Computed values

When an atomically thin sheet of WMoTe2S2 is calculated with HSE06 (remark: doubtful: it includes the strain energy of another functional's geometry), the mixing energy relative to isostructural WMoS4 and WMoTe4 sheets is 14.43 meV per atom.